Computed values

crystal; system; method; P-H distance (center to ligand) [Å]; shortest P-N distance (center to ligand) [Å]; longest P-N distance (center to ligand) [Å]; smallest H-P-N angle [degrees]; largest H-P-N angle [degrees]; N-P-N angle [degrees]
gaseous PH(NEt2)2⁺; doublet, cation of: bis(diethylamino)phosphine; ωB97X-D3(BJ); 1.415; 1.618; 1.657; 99; 111; 111